{"formula": "orthorhombic Rb₂TlAsO₄", "sg": "Imm2, No. 44", "xc": "MACE-MPA-0 (machine-learned potential)", "E_f [eV atom⁻¹]": -1.6}
{"formula": "ZrTa3O6", "sg": "R-3", "xc": "DFT-r2SCAN", "E_f [eV atom⁻¹]": -2.9}